Task: estimate the collision theory for hard spheres 5 Å across result for the gas-phase protolysis Al(N(CH₃)₂)3 + HBr → Al(N(CH₃)₂)2Br + HN(CH₃)₂ (remark: not checked against measurements; no saddle was found, and the real rate may be far lower; the pair may be trapped as a complex).
Answer: log10 of an upper bound on the rate constant in cm³ molecule⁻¹ s⁻¹ (100 °C, high-pressure limit) -9.5, log10 of an upper bound on the rate constant in cm³ molecule⁻¹ s⁻¹ (200 °C, high-pressure limit) -9.5, log10 of an upper bound on the rate constant in cm³ molecule⁻¹ s⁻¹ (300 °C, high-pressure limit) -9.4 and log10 of an upper bound on the rate constant in cm³ molecule⁻¹ s⁻¹ (400 °C, high-pressure limit) -9.4

Q: What does collision-limit rate theory on ωB97M-V//ωB97X-D3(BJ) give for the gas-phase protolysis Co(acac)2 + H2O2 → Co(acac)(OOH) + Hacac (Hacac: acetylacetone (enol), acac: acetylacetonate) (remark: this method missed its lab check on rates; no saddle was found, and the real rate may be far lower)?
A: The log10 of an upper bound on the rate constant in cm³ molecule⁻¹ s⁻¹ (100 °C, high-pressure limit) is -21.7, the log10 of an upper bound on the rate constant in cm³ molecule⁻¹ s⁻¹ (200 °C, high-pressure limit) is -18.6, the log10 of an upper bound on the rate constant in cm³ molecule⁻¹ s⁻¹ (300 °C, high-pressure limit) is -16.6 and the log10 of an upper bound on the rate constant in cm³ molecule⁻¹ s⁻¹ (400 °C, high-pressure limit) is -15.2.